Simulation summary

rev-vdW-DF2//r2SCAN+rVV10 gives the etch step (*Si)3SiF + HF(g) + H2O(g) → (*Si)2SiF2 + *SiH + H2O(g) (HF breaking the Si-Si back bond, with H2O as the proton's relay) on Si(111) with a full layer of H, one on each top Si atom (1.15 nm² cell) (remark: r2SCAN+rVV10 missed its lab check on barriers; a lower path may exist; other bonds change too) a forward activation barrier starting from the adsorbed reactant of 1.83 eV, an energy of the TS referenced to the separated reactants of 1.07 eV and a reverse activation barrier relative to the adsorbed products of 1.76 eV.
r2SCAN+rVV10 gives the etch step (*O)2SiF2 + MeOH(g) → (*O)SiF2(OCH3) + *OH (MeOH breaking the Si-O back bond; once the site has reacted with 1 HF) on a-SiO₂ (4.1 OH/nm²) (at the Si that starts bonded to F at 1.57, F at 1.58, O at 1.59 and O at 1.61 Å, whose 1.61 Å bond breaks, 1.45 nm² cell) (remark: this method missed its lab check on barriers; a higher saddle may lie on the way; one patch of a glass that a learned potential made; one site of one small amorphous model; the surface is metastable, as it has a lower form) an E(TS) − E(adsorbed reactants) of 1.48 eV, a ΔE‡ measured from the separated reactants of 0.63 eV and a reverse barrier of 1.04 eV.